DFT results

| formula | system | method | remark | result |
|---|---|---|---|---|
| α-cristobalite SiO2(101) with 4.9 single silanols per nm² | surface O atom (bonded to H and Si, and to Al of the adsorbate; 0.1 Å below the adsorbate-free surface's top heavy atom) beside the adsorbed product of the step O-AlMe(OiPr)* + H → O-Al(OiPr)(CH2)* + H2 (earlier: AlMe2(OiPr) monomer binds at O-H and loses Me as CH4), coverage 0.61 per nm² | r²SCAN ΔSCF on r²SCAN+rVV10 geometries | its lab check passed, but had no case like this; the product may have lower forms | core-level O 1s binding energy (from the vacuum level of the adsorbate-free surface, calibrated to one measured line) 540.00 eV; core-level O 1s binding-energy shift (relative to the substrate's own line) 2.03 eV; initial-state part of the O 1s shift (relative to the substrate's own line) 1.74 eV; final-state (screening) part of the O 1s shift (relative to the substrate's own line) 0.29 eV |
| amorphous HfO2 with a surface OH density of 6.7 nm⁻² | O atom (bonded to C, and to Hf of the surface; accepting an H bond from O) of intact adsorbed acetylacetone (enol), 0.84 nm⁻² coverage | HSE06 ΔSCF on r²SCAN+rVV10 geometries | its lab check passed, but had no case like this; one small patch, and a learned potential made the glass | core-level O 1s binding energy (from the vacuum level of the adsorbate-free surface, calibrated to one measured line) 536.90 eV; core-level O 1s binding-energy shift (relative to the substrate's own line) 2.56 eV |